Simulation summary

interphase-boundary diffusion of W along coincidence-matched Rh(111)/Ta-terminated WC-prototype TaN(0001), 16:13 coincidence cell, rotation angle 13.9°, TaN strained by 1.5% and 1.5% by RPBE (remark: the same calculation in r2SCAN missed its lab check; an idealized interface; metastable, as the host can rebuild around the defect) → migration energy of the substitutional tungsten–rhodium vacancy complex along [-101] 2.17 eV, migration energy of the substitutional tungsten–rhodium vacancy complex along [1-21] 2.17 eV